Calculated properties

revTPSS predicts that tetragonal FeCdMg2O4 (P4/mmm, no. 123) has a DOS near E_F (about ±0.2 eV) of 0.265 states/eV per atom, a spin polarization near the Fermi level of -58.80 % and a max. atomic spin moment m_s of 3.179 Bohr magnetons.
PBE predicts that tetragonal ZrHf2CN2 (I4/mmm, no. 139) (-2.4% biaxial strain parallel to (001), zero out-of-plane strain) has a DOS near E_F (about ±0.2 eV) of 0.230 states/eV per atom, a strain energy of 31.70 meV per atom and an average of the two in-plane principal stresses (tension taken as positive) of -18.24 GPa.
PBEsol gives WNbCuAl5 (P4/mmm) a DOS near E_F (about ±0.2 eV) of 0.402 states/eV per atom.
AM05 predicts that bcc Fe has a DOS near E_F (about ±0.2 eV) of 0.934 states/eV per atom, an avg. Fermi velocity v_F of 4.137 10⁵ m/s, a spin polarization near the Fermi level of 46.09 %, an arithmetic mean of the Voigt and Reuss shear moduli of 99.49 GPa, a Young's modulus (Voigt–Reuss–Hill average) of 258.7 GPa and an elastic modulus C11 of 306.7 GPa. Experiment gives it a shear modulus of 80.26 GPa (alpha, bcc), a Young's modulus of 210 GPa (welded) and a C11 of 233.1 GPa (single crystal, 298 K, adiabatic).
PBEsol predicts that an ultrathin sheet of ReSSe has a DOS near E_F (about ±0.2 eV) of 0.529 states/eV per atom.
PBEsol predicts that orthorhombic NiPtMo (Imm2, no. 44) has a DOS near E_F (about ±0.2 eV) of 0.665 states/eV per atom and an avg. Fermi velocity v_F of 4.227 10⁵ m/s.
GFN1-xTB (tight binding) gives hexagonal SiC (P-6m2, no. 187) a DOS near E_F (about ±0.2 eV) of 0.405 states/eV per atom, an avg. Fermi velocity v_F of 5.684 10⁵ m/s and a structural energy difference relative to the Cm form of 687.7 meV per atom.
AM05 gives an ultrathin sheet of GaSbSe3 (fixed InSbSe3 cell) a DOS near E_F (about ±0.2 eV) of 0.300 states/eV per atom.